Computed values

With r²SCAN + T-matrix and Boltzmann transport, we obtain for an interstitial F atom (F_i) in monoclinic hafnium oxide (direction-averaged, q = -1, n_def = 1e20 cm⁻³, carrier-phonon scattering not included) (remark: this method missed its lab check on dopants that give free carriers; the defect's scattering is probably a little low; the host's anharmonic force constants fit less well than usual) a lattice thermal conductivity at 300 K (with only the defect's force-constant change, as if it had no mass) of 10.6 W/(m K).